MgBe$_{2}$Te$_{3}$ (space group Cc), Ga$_\text{Be}$ (site 1 of 2), substituted fraction x = 1/12 by DFT (PBEsol) (remark: doubtful) -> net spin moment of the cell 0.228 μB, largest spin moment on one atom 0.051 μB
scheelite-type BaWO4 (space group I41/a), Ru substituting for W, 1 in 8 by BLYP -> net spin moment of the cell 2.003 μB, largest spin moment on one atom 1.054 μB